First-principles data

formula, symmetry, functional, result
SrMgCuGe2, I-4m2, r²SCAN, average Sr Bader charge 1.37 e; average Mg Bader charge 1.54 e; average Cu Bader charge -0.29 e; average Ge Bader charge -1.31 e
C10H6Cu2N4, C2/c, r2SCAN+rVV10, energy separation between the two highest valence bands 0.00 eV